DFT results

We ran LDA on an As atom occupying a Sn lattice site (AsSn) in Ta$_{3}$Sn [Pm$\bar{3}$n] (1 in 8) and found that its D(E) averaged from about 0.4 eV below to about 0.4 eV above E$_{F}$ is 0.944 states/eV per atom. We ran HISS on IrInO$_{4}$ [P2$_{1}$/c] and found that its D(E) averaged from about 0.4 eV below to about 0.4 eV above E$_{F}$ is 0.006 states/eV per atom.